Simulation summary

Formula & System & Method & Remark & Result \\
\hline
hydroxylated w-ZnO(0001) with a bridging OH coverage of 5.6 nm⁻² & C atom (in C2H5Zn; bonded to 2 H, C and Zn) of reacted ZnEt2 (split into C2H5Zn (on O) and C2H5 (on Zn)), θ = 0.92 nm⁻² & r²SCAN+rVV10 & the slab has an unscreened polarization field; other products may be lower & d_C-H 1.09 angstrom; r(C-C) 1.53 angstrom; d_C-Zn 1.95 angstrom; height above the topmost non-hydrogen atom of the adsorbate-free surface 3.6 angstrom \\
a-InGaZnO4 functionalized with OH at 6.9 groups/nm² & C atom (bonded to 2 H, C and Zn; one of 2 alike) of intact adsorbed ZnEt2, θ = 0.43 nm⁻² & r²SCAN+rVV10 & one small patch, and a learned potential made the glass; the surface is metastable, as it has a lower form & d_C-H 1.10 angstrom; r(C-C) 1.53 angstrom; d_C-Zn 1.96 angstrom; height above the topmost non-hydrogen atom of the adsorbate-free surface 0.8 angstrom \\
hydroxylated anatase TiO2(001) slab with 4.7 terminally bound OH per nm² of surface & C atom (bonded to H, C and N; 2.3 Å above the adsorbate-free surface's top heavy atom) of intact adsorbed imidazole, θ = 0.78 nm⁻² & r²SCAN+rVV10 & the real surface's full reconstruction is left out & d_C-H 1.08 angstrom; r(C-C) 1.36 angstrom; d_C-N 1.38 angstrom \\
hydroxylated α-cristobalite SiO2(101) (single silanols, 4.9 OH/nm²) & C atom (bonded to H, O and 2 C) of intact adsorbed GaMe2(OiPr), θ = 0.61 nm⁻² & r²SCAN+rVV10 & - & d_C-H 1.10 angstrom; d_C-O 1.45 angstrom; r(C-C) 1.52 angstrom; height above the topmost non-hydrogen atom of the adsorbate-free surface 2.6 angstrom \\
bare (001) surface of monoclinic HfO2 & C atom (in C4H10AlO; bonded to 3 H and Al) of reacted AlMe2(OiPr) (split into C4H10AlO (on Hf and O) and CH3 (on Hf)), θ = 0.95 nm⁻² & r²SCAN+rVV10 & the surface is metastable, as it has a lower form; other products may be lower & d_C-H 1.09 angstrom; d_C-Al 1.95 angstrom; height above the topmost non-hydrogen atom of the adsorbate-free surface 2.9 angstrom \\
a-Al2O3 functionalized with OH at 7.2 groups/nm² & C atom (bonded to 3 H and C; 2.6 Å above the adsorbate-free surface's top heavy atom) of intact adsorbed Zr(NEtMe)4, θ = 0.45 nm⁻² & r²SCAN+rVV10 & one small patch, and a learned potential made the glass; the surface is metastable, as it has a lower form; at best metastable, as a reacted form is lower; a bond of the surface opens & d_C-H 1.09 angstrom; r(C-C) 1.53 angstrom \\
bare Pnma-NiSi(010) (shortest cell edge along b) & C atom (bonded to H, 2 C and Ru; one of 4 alike) of intact adsorbed Ru(EtCp)2, θ = 0.44 nm⁻² & r²SCAN+rVV10 & the thin slab distorts; the surface is metastable, as it has a lower form; partly dissociated, with a bond stretched by over 18% & d_C-H 1.08 angstrom; shortest C–C bond 1.43 angstrom; longest C–C bond length 1.44 angstrom; d_C-Ru 2.24 angstrom; height above the topmost non-hydrogen atom of the adsorbate-free surface 2.7 angstrom \\